formula; symmetry; system; theory; remark; substitution energy [eV]
In₅AuSc; #123; Al-on-In substitution (11-fold site), 1 out of 20; hybrid DFT (HSE06); -; 0.06
perovskite zinc metagermanate; #62; In-on-Ge substitution, 1 out of 8; hybrid DFT (HSE06); doubtful: it includes the strain energy of another functional's geometry; 3.42
MoVSb₄; #8; As-on-Sb substitution (next to 2 Mo, 3 Sb and 1 V), 1 out of 24; DFT-PBEsol; -; -0.41
Pd₂Ca₂Sr; #127; Au-on-Pd substitution, 1 out of 12; SCAN+rVV10; doubtful: it includes the strain energy of another functional's geometry; -0.63
ZnSr₂Te₂F₂; #115; Br-on-F substitution (site 2 of 2), 1 out of 8; SCAN+rVV10; doubtful: it includes the strain energy of another functional's geometry; 4.05
Bi₂OS₂; #36; Sn-on-Bi substitution (3-fold site), 1 out of 12; DFT-PBEsol; -; 0.49
ordered Ga₀.₅Al₀.₅As₀.₅Sb₀.₅; #8; Ge-on-Ga substitution (site 1 of 3), 1 out of 9; r2SCAN+D3(BJ); doubtful; 1.32
Ga₃Mo; #136; Al-on-Ga substitution (3-fold site), 1 out of 24; DFT (LDA); doubtful: it includes the strain energy of another functional's geometry; 0.04
Zr3AlC2 MAX phase; P63/mmc; Sb substituting for Zr (6-fold site), 1 in 18; PET-OMat-S (machine-learned potential); -; 6.57
Ra2CuPoO6; Fm-3m; Sb substituting for Po, 1 in 4; BEEF-vdW; doubtful: it includes the strain energy of another functional's geometry; -1.36
ordered Hf₀.₇₅Ti₀.₂₅Se₂; #164; Br-on-Se substitution (site 3 of 4), 1 out of 24; rVV10; -; -0.88
Pb5Zn5Se8Te2; P1; S substituting for Se (site 8 of 8), 1 in 16; DFT (r2SCAN); -; -0.04
AlYC; #63; Zn-on-Al substitution, 1 out of 12; SevenNet-0 (machine-learned potential); -; 0.83
Cu₄Au₈Ba; #12; Ag-on-Au substitution (14-fold site), 1 out of 16; MACE-MPA-0 (machine-learned potential); -; 0.08
ilmenite-type ZnSiO3; R-3; Ni substituting for Zn, 1 in 8; SCAN+rVV10; doubtful: it includes the strain energy of another functional's geometry; 0.61
InNiRuZr; #216; vanadium-on-Zr substitution, 1 out of 8; r2SCAN+SOC; -; 1.38
MoTaN; #129; Sb-on-Ta substitution, 1 out of 8; AM05; doubtful: it includes the strain energy of another functional's geometry; 4.79
IGZO; #160; Sr-on-In substitution, 1 out of 4; BEEF-vdW; doubtful: it includes the strain energy of another functional's geometry; -0.50
Ga₆Cu₆Y; #12; Zn-on-Ga substitution (site 3 of 3), 1 out of 12; PET-OMat-S (machine-learned potential); -; 0.13
HfTi3Al2C2; P3m1; Zr substituting for Ti (site 3 of 3), 1 in 12; hybrid DFT (HSE06); -; 0.26
Pd₄IrMg₅; #123; Cu-on-Ir substitution, 1 out of 4; DFT (r2SCAN); -; 0.37
Ga₄Co₃Mn; #123; Ni-on-Co substitution (8-fold site), 1 out of 12; DFT-PBEsol; -; -0.09
Zn₂Mg₂CsAs₃; #115; Ba-on-Cs substitution, 1 out of 4; DFT (r2SCAN); -; -0.13
Al₃Zr₂; #43; W-on-Zr substitution, 1 out of 12; DFT (r2SCAN); -; 1.51
Mo₃Ti₅C₂N₂; #5; B-on-C substitution (next to 3 Mo and 3 Ti), 1 out of 6; DFT (r2SCAN); -; 0.69
wolframite-type ScNbO4; P2/c; Hf substituting for Nb, 1 in 4; DFT-PBEsol; -; 0.63
ordered Ta₀.₅Nb₀.₅As₀.₅P₀.₅; #1; Ti-on-Nb substitution (next to 2 As and 4 P), 1 out of 12; rev-vdW-DF2; doubtful: it includes the strain energy of another functional's geometry; -0.27
ordered Zr₀.₅Ti₀.₅Au₃; #12; Na-on-Zr substitution, 1 out of 4; hybrid DFT (HSE06); -; 1.34
ordered BiSbS₀.₅Te₂.₅; #2; Sn-on-Sb substitution, 1 out of 6; r2SCAN-L; doubtful: it includes the strain energy of another functional's geometry; -0.11
tantalum arsenide; #109; vanadium-on-Ta substitution, 1 out of 18; PET-MAD-S 1.6 (machine-learned potential); -; 0.24
ordered HfSnS₂.₅Se₁.₅; #156; In-on-Sn substitution (next to 3 S and 3 Se), 1 out of 6; r2SCAN+D3(BJ); -; 0.36
Zn₅HgS₆; #156; Cl-on-S substitution (site 5 of 6), 1 out of 24; MACE-MPA-0 (machine-learned potential); -; 0.00